{"compound": "ordered Y3Ta0.5Nb0.5O7", "space_group": "C2/m, monoclinic", "method": "PBEsol0", "remark": "doubtful: it includes the strain energy of another functional's geometry", "energy of mixing from Y3TaO7 and Y3NbO7 in the Cmcm structure [meV/atom]": 0.016}